We ran DFT-PBE on AlB$_{6}$Ti$_{2}$ (P6/mmm) and found that its volume is 8.6 Å³ per atom. When CoReTa (Imma) is calculated with DFT-PBE, the net moment is 0.00 μB per atom.